{"compound": "Ca3Au", "space_group": "Pnma", "system": "r2SCAN structure, axes c < a < b", "method": "PBEsol + Boltzmann transport with a constant mean free path", "remark": "the same calculation in r2SCAN missed its lab check", "apparent carrier density 1/(e·abs(⟨RH⟩)) at 295 K [×10²² cm⁻³]": 4.21, "295 K Hall mobility per nm of MFP [cm2/V·s]": 0.626}
{"compound": "β-LiPb", "space_group": "Pm-3m", "system": "r2SCAN structure", "method": "r2SCAN + Boltzmann transport with a constant mean free path", "remark": "this method missed its lab check; the lattice has imaginary phonons at 295 K in one or more functionals; the bands' parts of the mean Hall coefficient nearly cancel, so unequal scattering could change even its sign", "apparent carrier density 1/(e·abs(⟨RH⟩)) at 295 K [×10²² cm⁻³]": 99.1, "295 K Hall mobility per nm of MFP [cm2/V·s]": 0.0754}
{"compound": "tantalum heminitride (Ta2N)", "space_group": "#164", "system": "r2SCAN structure", "method": "r2SCAN + SOC + Boltzmann transport with a constant mean free path", "remark": "the same calculation in r2SCAN missed its lab check", "apparent carrier density 1/(e·abs(⟨RH⟩)) at 295 K [×10²² cm⁻³]": 11.0, "295 K Hall mobility per nm of MFP [cm2/V·s]": 0.542}
{"compound": "LaCuGe2", "space_group": "Cmcm", "system": "r2SCAN structure, axes c < a < b", "method": "PBEsol + Boltzmann transport with a constant mean free path", "remark": "the same calculation in r2SCAN missed its lab check; the mean Hall coefficient's sign depends on the scattering that is assumed; so anisotropic that a polycrystal's value can lie far from the mean", "apparent carrier density 1/(e·abs(⟨RH⟩)) at 295 K [×10²² cm⁻³]": 7.19, "295 K Hall mobility per nm of MFP [cm2/V·s]": 0.348}
{"compound": "SrNiIn4", "space_group": "#63", "system": "r2SCAN structure, axes a < c < b", "method": "PBEsol + Boltzmann transport with a constant mean free path", "remark": "the same calculation in r2SCAN missed its lab check", "apparent carrier density 1/(e·abs(⟨RH⟩)) at 295 K [×10²² cm⁻³]": 16.8, "295 K Hall mobility per nm of MFP [cm2/V·s]": 0.230}
{"compound": "YAgSi", "space_group": "#189", "system": "r2SCAN structure", "method": "LAK + Boltzmann transport with a constant mean free path", "remark": "the same calculation in r2SCAN missed its lab check; so anisotropic that a polycrystal's value can lie far from the mean", "apparent carrier density 1/(e·abs(⟨RH⟩)) at 295 K [×10²² cm⁻³]": 0.724, "295 K Hall mobility per nm of MFP [cm2/V·s]": 0.815}
{"compound": "ZrNiP2", "space_group": "P4/nmm", "system": "r2SCAN structure", "method": "HSE06 + Boltzmann transport with a constant mean free path", "remark": "the same calculation in r2SCAN missed its lab check; so anisotropic that a polycrystal's value can lie far from the mean", "apparent carrier density 1/(e·abs(⟨RH⟩)) at 295 K [×10²² cm⁻³]": 3.32, "295 K Hall mobility per nm of MFP [cm2/V·s]": 1.01}
{"compound": "BaGe3", "space_group": "#194", "system": "r2SCAN structure", "method": "HSE06 + Boltzmann transport with a constant mean free path", "remark": "the same calculation in r2SCAN missed its lab check; so anisotropic that a polycrystal's value can lie far from the mean", "apparent carrier density 1/(e·abs(⟨RH⟩)) at 295 K [×10²² cm⁻³]": 0.606, "295 K Hall mobility per nm of MFP [cm2/V·s]": 5.79}
{"compound": "YPt2Si2", "space_group": "#139", "system": "r2SCAN structure", "method": "PBEsol + Boltzmann transport with a constant mean free path", "remark": "the same calculation in r2SCAN missed its lab check", "apparent carrier density 1/(e·abs(⟨RH⟩)) at 295 K [×10²² cm⁻³]": 5.98, "295 K Hall mobility per nm of MFP [cm2/V·s]": 0.940}
{"compound": "D019 MoIr3", "system": "r2SCAN structure", "method": "r2SCAN + SOC + Boltzmann transport with a constant mean free path", "remark": "the same calculation in r2SCAN missed its lab check", "apparent carrier density 1/(e·abs(⟨RH⟩)) at 295 K [×10²² cm⁻³]": 16.9, "295 K Hall mobility per nm of MFP [cm2/V·s]": 0.376}
{"compound": "LaRh", "space_group": "#63", "system": "r2SCAN structure, axes a < c < b", "method": "LAK + Boltzmann transport with a constant mean free path", "remark": "the same calculation in r2SCAN missed its lab check", "apparent carrier density 1/(e·abs(⟨RH⟩)) at 295 K [×10²² cm⁻³]": 1.25, "295 K Hall mobility per nm of MFP [cm2/V·s]": 1.71}
{"compound": "MgPt5P", "space_group": "#123", "system": "r2SCAN structure", "method": "LAK + Boltzmann transport with a constant mean free path", "remark": "the same calculation in r2SCAN missed its lab check", "apparent carrier density 1/(e·abs(⟨RH⟩)) at 295 K [×10²² cm⁻³]": 1.47, "295 K Hall mobility per nm of MFP [cm2/V·s]": 2.79}
{"compound": "MnP-type IrSi", "space_group": "Pnma", "system": "r2SCAN structure, axes b < a < c", "method": "LAK + Boltzmann transport with a constant mean free path", "remark": "the same calculation in r2SCAN missed its lab check; the lattice has imaginary phonons at 295 K in one or more functionals; so anisotropic that a polycrystal's value can lie far from the mean", "apparent carrier density 1/(e·abs(⟨RH⟩)) at 295 K [×10²² cm⁻³]": 1.42, "295 K Hall mobility per nm of MFP [cm2/V·s]": 2.54}
{"compound": "MgCu2 Laves phase", "system": "r2SCAN structure", "method": "LAK + Boltzmann transport with a constant mean free path", "remark": "the same calculation in r2SCAN missed its lab check", "apparent carrier density 1/(e·abs(⟨RH⟩)) at 295 K [×10²² cm⁻³]": 3.93, "295 K Hall mobility per nm of MFP [cm2/V·s]": 2.03}
{"compound": "YCuIn", "space_group": "#189", "system": "r2SCAN structure", "method": "LAK + Boltzmann transport with a constant mean free path", "remark": "the same calculation in r2SCAN missed its lab check; so anisotropic that a polycrystal's value can lie far from the mean", "apparent carrier density 1/(e·abs(⟨RH⟩)) at 295 K [×10²² cm⁻³]": 0.839, "295 K Hall mobility per nm of MFP [cm2/V·s]": 3.81}
{"compound": "Ru2Si", "space_group": "#62", "system": "r2SCAN structure, axes b < a < c", "method": "HSE06 + Boltzmann transport with a constant mean free path", "remark": "the same calculation in r2SCAN missed its lab check", "apparent carrier density 1/(e·abs(⟨RH⟩)) at 295 K [×10²² cm⁻³]": 8.99, "295 K Hall mobility per nm of MFP [cm2/V·s]": 0.544}
{"compound": "ZrGeSb", "space_group": "P4/nmm", "system": "r2SCAN structure", "method": "r2SCAN + Boltzmann transport with a constant mean free path", "remark": "this method missed its lab check; so anisotropic that a polycrystal's value can lie far from the mean", "apparent carrier density 1/(e·abs(⟨RH⟩)) at 295 K [×10²² cm⁻³]": 1.78, "295 K Hall mobility per nm of MFP [cm2/V·s]": 1.89}
{"compound": "YCu4In", "space_group": "#216", "system": "r2SCAN structure", "method": "HSE06 + Boltzmann transport with a constant mean free path", "remark": "the same calculation in r2SCAN missed its lab check; its Fermi surface is small, so slight doping could change this greatly", "apparent carrier density 1/(e·abs(⟨RH⟩)) at 295 K [×10²² cm⁻³]": 0.0215, "295 K Hall mobility per nm of MFP [cm2/V·s]": 4.53}
{"compound": "half-Heusler MgNiSb", "space_group": "F-43m", "system": "r2SCAN structure", "method": "r2SCAN + SOC + Boltzmann transport with a constant mean free path", "remark": "the same calculation in r2SCAN missed its lab check", "apparent carrier density 1/(e·abs(⟨RH⟩)) at 295 K [×10²² cm⁻³]": 2.73, "295 K Hall mobility per nm of MFP [cm2/V·s]": 2.14}
{"compound": "C11b Zr2Pd", "system": "r2SCAN structure", "method": "r2SCAN + Boltzmann transport with a constant mean free path", "remark": "this method missed its lab check", "apparent carrier density 1/(e·abs(⟨RH⟩)) at 295 K [×10²² cm⁻³]": 4.56, "295 K Hall mobility per nm of MFP [cm2/V·s]": 1.07}
{"compound": "ZrCo3B2", "space_group": "#191", "system": "r2SCAN structure", "method": "HSE06 + Boltzmann transport with a constant mean free path", "remark": "the same calculation in r2SCAN missed its lab check; the lattice has imaginary phonons at 295 K in one or more functionals; the mean Hall coefficient's sign depends on the scattering that is assumed; so anisotropic that a polycrystal's value can lie far from the mean", "apparent carrier density 1/(e·abs(⟨RH⟩)) at 295 K [×10²² cm⁻³]": 9.10}
{"compound": "KSn2", "space_group": "#194", "system": "r2SCAN structure", "method": "r2SCAN + Boltzmann transport with a constant mean free path", "remark": "this method missed its lab check; the bands' parts of the mean Hall coefficient nearly cancel, so unequal scattering could change even its sign", "apparent carrier density 1/(e·abs(⟨RH⟩)) at 295 K [×10²² cm⁻³]": 4.42, "295 K Hall mobility per nm of MFP [cm2/V·s]": 0.831}
{"compound": "Hf2Ga3", "space_group": "#43", "system": "r2SCAN structure, axes c < a < b", "method": "HSE06 + Boltzmann transport with a constant mean free path", "remark": "the same calculation in r2SCAN missed its lab check", "apparent carrier density 1/(e·abs(⟨RH⟩)) at 295 K [×10²² cm⁻³]": 1.48, "295 K Hall mobility per nm of MFP [cm2/V·s]": 2.20}
{"compound": "Y4Rh9Si5", "space_group": "R-3m", "system": "r2SCAN structure", "method": "r2SCAN + Boltzmann transport with a constant mean free path", "remark": "this method missed its lab check; so anisotropic that a polycrystal's value can lie far from the mean", "apparent carrier density 1/(e·abs(⟨RH⟩)) at 295 K [×10²² cm⁻³]": 1.28, "295 K Hall mobility per nm of MFP [cm2/V·s]": 2.45}
{"compound": "PdSn3", "space_group": "#64", "system": "r2SCAN structure, axes b < c < a", "method": "PBEsol + Boltzmann transport with a constant mean free path", "remark": "the same calculation in r2SCAN missed its lab check", "apparent carrier density 1/(e·abs(⟨RH⟩)) at 295 K [×10²² cm⁻³]": 6.21, "295 K Hall mobility per nm of MFP [cm2/V·s]": 0.559}
{"compound": "sodium thallide (NaTl)", "space_group": "#63", "system": "r2SCAN structure, axes c < b < a", "method": "r2SCAN + Boltzmann transport with a constant mean free path", "remark": "this method missed its lab check; the bands' parts of the mean Hall coefficient nearly cancel, so unequal scattering could change even its sign; so anisotropic that a polycrystal's value can lie far from the mean", "apparent carrier density 1/(e·abs(⟨RH⟩)) at 295 K [×10²² cm⁻³]": 8.08, "295 K Hall mobility per nm of MFP [cm2/V·s]": 0.469}
{"compound": "V3CAs", "space_group": "Cmcm", "system": "r2SCAN structure, axes a < c < b", "method": "PBEsol + Boltzmann transport with a constant mean free path", "remark": "the same calculation in r2SCAN missed its lab check", "apparent carrier density 1/(e·abs(⟨RH⟩)) at 295 K [×10²² cm⁻³]": 4.14, "295 K Hall mobility per nm of MFP [cm2/V·s]": 1.24}
{"compound": "lutetium tetraboride (LuB4)", "space_group": "#127", "system": "r2SCAN structure", "method": "LAK + Boltzmann transport with a constant mean free path", "remark": "the same calculation in r2SCAN missed its lab check; so anisotropic that a polycrystal's value can lie far from the mean", "apparent carrier density 1/(e·abs(⟨RH⟩)) at 295 K [×10²² cm⁻³]": 1.31, "295 K Hall mobility per nm of MFP [cm2/V·s]": 1.67}
{"compound": "KNb4O5F", "space_group": "#123", "system": "r2SCAN structure", "method": "HSE06 + Boltzmann transport with a constant mean free path", "remark": "the same calculation in r2SCAN missed its lab check; so anisotropic that a polycrystal's value can lie far from the mean", "apparent carrier density 1/(e·abs(⟨RH⟩)) at 295 K [×10²² cm⁻³]": 2.42, "295 K Hall mobility per nm of MFP [cm2/V·s]": 0.647}
{"compound": "Sc3NiSi3", "space_group": "C2/m", "system": "r2SCAN structure, axes b < a < c", "method": "PBEsol + Boltzmann transport with a constant mean free path", "remark": "the same calculation in r2SCAN missed its lab check", "apparent carrier density 1/(e·abs(⟨RH⟩)) at 295 K [×10²² cm⁻³]": 1.70, "295 K Hall mobility per nm of MFP [cm2/V·s]": 1.52}
{"compound": "Sc3Ni2Si3", "space_group": "Cmcm", "system": "r2SCAN structure, axes a < b < c", "method": "LAK + Boltzmann transport with a constant mean free path", "remark": "the same calculation in r2SCAN missed its lab check", "apparent carrier density 1/(e·abs(⟨RH⟩)) at 295 K [×10²² cm⁻³]": 1.81, "295 K Hall mobility per nm of MFP [cm2/V·s]": 1.24}
{"compound": "Co2Al9", "space_group": "#14", "system": "r2SCAN structure, axes a < b < c", "method": "LAK + Boltzmann transport with a constant mean free path", "remark": "the same calculation in r2SCAN missed its lab check; so anisotropic that a polycrystal's value can lie far from the mean", "apparent carrier density 1/(e·abs(⟨RH⟩)) at 295 K [×10²² cm⁻³]": 2.34, "295 K Hall mobility per nm of MFP [cm2/V·s]": 0.975}